Simulation summary

Q: What does r2SCAN give for Zn2Au4MnLi (#123) (remark: not the ground state)?
A: The mass density is 13.03 g/cm^3, the mean distance to the closest neighbouring atom is 2.720 Å, the lattice parameter a is 4.495 Å, the lattice parameter c is 6.185 Å and the mean distance between the lithium site and the 8 closest atoms is 2.712 Å.

Q: What does PET-OMAD-S (machine-learned potential) give for Ca2Sr2Sb2S (#139)?
A: The ΔEf is -1.4 eV atom⁻¹.

Task: estimate the PBEsol+DMFT result for Ni5Fe (#12).
Answer: maximum long-time d-shell magnetic moment in the paramagnetic phase 2.403 μ_B and largest instantaneous d-shell moment m_inst 2.683 μ_B

Q: What does HSE06 give for Rh2CoSe2O2 (#74)?
A: The electronic DOS in a window of about ±0.4 eV centered on the Fermi energy is 0.229 states/eV per atom.

Task: estimate the rev-vdW-DF2 result for SiCAs2 (Pmn21).
Answer: computed band gap 0.0 eV

Task: estimate the PET-OMat-S (machine-learned potential) result for GaZnMn4N2 (#187).
Answer: ΔEf -0.3 eV atom⁻¹

Q: What does PET-MAD-S 1.6 (machine-learned potential) give for AlPd6Hf (#65) (Cmmm ordered phase)?
A: The K0 is 157 GPa.

Task: estimate the PBEsol result for Sn2VTi5O2 (#38) (at 3 GPa).
Answer: electronic DOS in a window of about ±0.2 eV centered on the Fermi energy 0.683 states/eV per atom